Simulation summary

Crystal	Case	Method	Orientationally averaged effective hole mass (harmonic average) [m_0]	E(ε) − E(0) [meV per atom]	Axial stress under uniaxial loading (tensile positive) [GPa]
huntite-type Sc3LaB4O12	-3% strain along the [1-100] axis, no transverse cell relaxation	PBEsol	1.608	9.171	-8.676